DFT results

Formula; Symmetry; Functional; Average volume per atom [Å³/atom]
NiRhCaSi2; I-4m2; HSEsol; 15